With PBEsol on HSE06 geometries, we obtain for Zr$_{\mathrm{Si}}$-Zr$_{\mathrm{Si}}$ in alpha-quartz SiO$_2$ (charge +1, spin 1/2, about C1 symmetry, nucleus: Zr with 4 O at 1.91 to 2.10 Å, part of the defect, 2.1 Å from the atom with the most spin) (remark: the isotropic part lacks core polarization) a ⁹¹Zr anisotropic hyperfine coupling constant b (A∥ = a + 2b) of -4.98 MHz.
Calculations on F on O's site next to Ga on Zr's site in monoclinic ZrO2 (P21/c) (charge +1, spin 1/2, on the O site with 3 Zr at a mean 2.09 Å, about C1 symmetry, nucleus: Zr with 7 O at 2.04 to 2.33 Å, 2.33 Å from the atom with the most spin) with DD-PBE0 on HSE06 geometries (remark: a lower, rearranged state exists; the isotropic part lacks core polarization) yield a ⁹¹Zr anisotropic hyperfine coupling constant b (A∥ = a + 2b) of 0.34 MHz.
Calculations on Si$_{\mathrm{Hf}}$-F$_{\mathrm{O}}$ in ordered Hf$_{0.5}$Zr$_{0.5}$O$_2$ (Pc) (polar orthorhombic phase, Hf and Zr in alternate (001) planes, charge 0, spin 1/2, on the O site with 2 Hf and 1 Zr at a mean 2.11 Å, about C1 symmetry, nucleus: Zr with 7 O at 2.10 to 2.29 Å, 3.3 Å from the atom with the most spin) with PBEsol on HSE06 geometries (remark: this charge is never the stable one; the isotropic part lacks core polarization) yield a ⁹¹Zr anisotropic hyperfine coupling constant b (A∥ = a + 2b) of -1.02 MHz.
Calculations on F on O's site next to a vacancy of O in ZrSiO4 (I41/amd) (charge -2, spin 1/2, about Cs symmetry, nucleus: Zr with 6 O at 2.11 to 2.33 Å and 1 F at 2.26 Å, 3.38 Å from the atom with the most spin) with DFT-HSE06 (remark: hardly checked against measurements for such a metal; the orbital term is left out, and may be large; the isotropic part lacks core polarization) yield a ⁹¹Zr anisotropic hyperfine coupling constant b (A∥ = a + 2b) of 0.87 MHz.
Calculations on Ta on Hf's site next to Zr on Hf's site in HfO2 (Pca21) (charge 0, spin 1/2, about C1 symmetry, nucleus: Zr with 7 O at 2.04 to 2.28 Å, part of the defect, 3.77 Å from the atom with the most spin) with DD-PBE0 on HSE06 geometries (remark: hardly checked against measurements for such a metal; the electron may be partly the host's own; the isotropic part lacks core polarization) yield a ⁹¹Zr anisotropic hyperfine coupling constant b (A∥ = a + 2b) of 0.63 MHz.
With PBEsol on HSE06 geometries, we obtain for Zr$_{\mathrm{Al}}$-C$_{\mathrm{N}}$ in AlN (charge -1, spin 1/2, about Cs symmetry, nucleus: Zr with 4 N at 2.09 to 2.78 Å and 1 C at 2.14 Å, part of the defect and with the most spin) (remark: hardly checked against measurements for such a metal; the orbital term is left out, and may be large; the isotropic part lacks core polarization) a ⁹¹Zr anisotropic hyperfine coupling constant b (A∥ = a + 2b) of -10.8 MHz.
Calculations on Zr$_{\mathrm{La}}$-F$_{\mathrm{O}}$ in hexagonal La$_2$O$_3$ (charge +1, spin 1/2, on the O site with 6 La at a mean 2.73 Å, about C1 symmetry, nucleus: Zr with 5 O at 2.06 to 2.16 Å, part of the defect and with the most spin) with r2SCAN on HSE06 geometries (remark: hardly checked against measurements for such a metal; the orbital term is left out, and may be large; the isotropic part lacks core polarization; in a test radical the isotropic part was over 25% off the all-electron value) yield a ⁹¹Zr anisotropic hyperfine coupling constant b (A∥ = a + 2b) of -6.09 MHz.